Simulation summary

crystal, symmetry, system, theory, remark, result
orthorhombic Hf₂Zr₂NbN₅ (hafnium zirconium niobium nitride), "Imm2, orthorhombic", -, hybrid DFT (HSE06), doubtful: it includes the strain energy of another functional's geometry, formation energy -1.66 eV/atom
tetragonal W-Pt-Ag compound WPt₆Ag, "P4/mmm, tetragonal", "substitutional Mg on the Ag site, 1 in 4", DFT (PBEsol), -, density of states within about 0.4 eV of the Fermi level 0.650 states/eV per atom
Bi4Ge3O12, I-43d, -, rev-vdW-DF2, doubtful: it includes the strain energy of another functional's geometry, formation energy -1.59 eV/atom
triclinic sodium orthotitanate, "P1̄, triclinic", "neutral H interstitial, 36-atom cell", TASK, -, computed widest gap near the Fermi level 4.970 eV; computed gap between filled and empty levels 0.000 eV